{"formula": "orthorhombic Cd2ZnF6", "sg": "No. 71", "case": "at 6 GPa", "xc": "HSE06@PBE", "calculated band gap [eV]": 5.26}
{"formula": "tetragonal CaPd2Ge2", "sg": "No. 139", "case": "at 8 GPa", "xc": "GGA-PBEsol", "N(E) within ~0.2 eV of E_F [states/eV per atom]": 0.527}
{"formula": "cubic ordered Rb1.5Li0.5O", "sg": "No. 224", "xc": "DFT-LDA", "hole effective mass (harmonic mean over directions) [m₀]": 2.830}
{"formula": "cubic K2AgAsI6", "sg": "No. 225", "case": "at 2 GPa", "xc": "WC", "V/N [Å3/atom]": 35.8}
{"formula": "orthorhombic RuRhAl", "sg": "No. 47", "xc": "WC", "magnetization M [μ_B/atom]": 0.14}
{"formula": "YAgS2O8", "sg": "Amm2", "case": "at 10 GPa", "xc": "DFT-LDA", "a-axis length [Å]": 6.574, "lattice constant b [Å]": 6.607, "lattice parameter c [Å]": 6.038, "crystallographic density D_x [g cm⁻³]": 4.925, "average nearest-neighbour interatomic distance [Å]": 1.583, "average distance from the Ag site to its 6 nearest neighbors [Å]": 2.312}
{"formula": "monoclinic TaMoS4", "sg": "No. 6", "xc": "optB88-vdW", "ΔE_f [eV/atom]": -1.19}
{"formula": "orthorhombic Zr2Ti2NbN5", "sg": "No. 71", "case": "+3% biaxial strain in the (100) plane", "xc": "GGA-PBE", "N(E) within ~0.2 eV of E_F [states/eV per atom]": 0.402}